According to HSE06 on r2SCAN geometries, an In atom (bonded to 5 O; 3.60 Å from the defect) at interstitial H (charge +1; as a hydroxyl; nearest metals In at 2.7 Å, In at 2.8 Å, Zn at 2.9 Å, In at 3.2 Å and In at 3.6 Å) in InGaZnO₄ (amorphous, low density, 4.75 g/cm³) (remark: such values missed their lab check, which had only other elements; a learned potential made the glass; includes a lasting rearrangement of the glass) has a C_Q(¹¹⁵In) of 276 MHz.